First-principles data

When triclinic silver cadmium indium sulfide AgCd₃InS₅ (space group P1) is calculated with r²SCAN+rVV10, the heat of formation is -0.69 eV/atom.
We ran r²SCAN on Ti3SnN2 (space group P63/mmc) and found that its heat of formation is -1.40 eV/atom.
We ran r²SCAN on cubic sodium neodymium osmium hydride NaNdOsH₆ (space group F4̄3m) (NM calculation) and found that its heat of formation is -0.58 eV/atom.
We ran r²SCAN on orthorhombic Rh₁₆W₇PO₄₈ (space group Fmmm) (NM calculation) and found that its heat of formation is -1.50 eV/atom.
When tetragonal indium gallium phosphide In₃GaP₄ (space group I4̄2m) is calculated with r²SCAN+rVV10, the heat of formation is -0.38 eV/atom.
We ran r²SCAN on Hf4NiSi (space group P4/mcc) and found that its heat of formation is -0.52 eV/atom.
When triclinic CaBi₆O₄(PO₄)₄ (space group P1̄) is calculated with r²SCAN, the heat of formation is -2.10 eV/atom.
When orthorhombic yttrium indium selenide Y₃InSe₆ (space group Cmc2₁) is calculated with r²SCAN+rVV10, the heat of formation is -1.80 eV/atom.